Calculated properties

Mg₃SSe₂ in Cc
functional: r²SCAN+rVV10
CBM effective mass: 0.23 m_e

Hg₃Cs₂I₈ in P1, Tl_Cs, 1 in 4
functional: HSE06 hybrid DFT
calculated largest eigenvalue gap in the neighborhood of the Fermi level: 2.727 eV
calculated highest occupied to lowest unoccupied eigenvalue gap: 2.727 eV

MgSc₂CSn in P2/m, Cd_Mg, 1 in 6
functional: r²SCAN-L
electronic density of states near the Fermi level (within about 0.4 eV): 0.202 states/eV per atom

Au₂Pd₃Sr in P6/mmm, neutral Srᵢ, 36-atom cell
functional: TASK
electronic density of states near the Fermi level (within about 0.4 eV): 0.377 states/eV per atom

Pd₂PtLa₂ in Immm, (001) surface, 4.0 Å film
functional: r2SCAN meta-GGA
specific surface energy: 1.58 J/m^2

CuSrF₄ in I4/mcm, neutral V_Cu, 24-atom cell
functional: r2SCAN meta-GGA
avg. 1NN radial relaxation around the defect (+ outward, − inward): 0.267 Å
maximum host-atom displacement: 1.044 Å

alpha-MgCl2 in R-3m, sheet, 1 layer
functional: GW (G0W0 from r²SCAN)
remark: doubtful
calculated minimum vertical band gap: 9.930 eV
lab value: bulk MgCl2 (R-3m): band gap = 9.2 eV

Ir₂V₆TiZr₃ in R3m
functional: r²SCAN+SOC
formation energy per atom: -0.47 eV/atom

Ni₂Ge₃O₈ in C2/m, (110) surface, 9.8 Å film
functional: HSE06 hybrid DFT
maximum local spin moment: 1.743 μB

SnHfSc in P4/nmm, (100) surface, 8.4 Å film
functional: r2SCAN meta-GGA
specific surface energy: 1.65 J/m^2

Mn5Si3-type Zr5Si3 in P63/mcm, Cr substituting for Zr (8-fold site), 5% Cr
functional: r2SCAN meta-GGA
a: 7.946 Å
c-axis lattice parameter: 5.516 Å
average nearest-neighbor distance at the 8-coordinate dopant site: 2.697 Å
relative variation of the volume per atom: -2.231 %

Cr7Ge in R-3m, close pair
functional: DFT-LDA
electronic density of states near the Fermi level (within about 0.4 eV): 0.778 states/eV per atom
net spin magnetic moment per cell: 0.000 μB
maximum local spin moment: 0.000 μB